r2SCAN gives an O vacancy with 2 N in place of 2 O beside it near the interface of amorphous SiO2 on β-Ga2O3(-201) (1.0 Å into the β-Ga2O3 from interface 1) (remark: one site in one model; a metastable level in HSE06; involves a charge at which two N have bonded as N2 or its anion; the defect moves or rebonds away from this site; includes a wider rearrangement of the stack; the same calculation in HSE06 missed its lab check) a defect transition energy (+4/+3) measured upward from the top of the β-Ga2O3 valence band of 1.38 eV and a defect transition energy (+3/+2) measured upward from the top of the β-Ga2O3 valence band of 1.28 eV.
PBEsol on r2SCAN geometries predicts that interstitial H (3.3 Å into the electrode from the electrode's outer plane; nearest its centre are H at 0.0 Å, Mo at 1.8 Å and Mo at 1.8 Å) in a stack of monoclinic-phase HfO2(010) capacitor with Mo(110) electrodes and 5.6 excess O atoms per nm² (remark: atoms' shifts narrowly missed their lab check; one small model of the interface) has a defect-induced Mo 3d XPS binding energy shift in the initial-state approximation, averaged over 3 atoms located 1.8 Å from the center of the defect of 0.03 eV, an initial-state contribution to the defect-induced Mo 3d binding-energy shift of an atom 1.9 Å from the defect's center of 0.05 eV, an initial-state contribution to the defect-induced Mo 3d binding-energy shift of an atom 2.7 Å from the defect's center of 0.04 eV, an initial-state contribution to the defect-induced Mo 3d binding-energy shift of an atom 2.8 Å from the defect's center of 0.04 eV, an initial-state contribution to the defect-induced Mo 3d binding-energy shift of an atom 2.9 Å from the defect's center of 0.03 eV and an initial-state contribution to the defect-induced Mo 3d binding-energy shift of an atom 3.0 Å from the defect's center of 0.03 eV.